Cl6 Rb3 Y1 (No. 84)
functional: r²SCAN+rVV10
density: 3.08 g/cm³
energy above competing phases: -9 meV/atom
cohesive energy: 4.00 eV/atom

I1 Mo1 Se1 (No. 216)
functional: r2SCAN meta-GGA
formation energy: -0.6 eV/atom

Pd6 Sb1 Sn1 (No. 225)
functional: r2SCAN meta-GGA
density: 11.31 g/cm³
energy above competing phases: 35 meV/atom
cohesive energy: 4.23 eV/atom
states at Fermi level: 0.41 per eV per atom

SrSO₄ (strontium sulfate) (No. 88)
functional: r2SCAN meta-GGA
electronic permittivity by r2SCAN: 2.71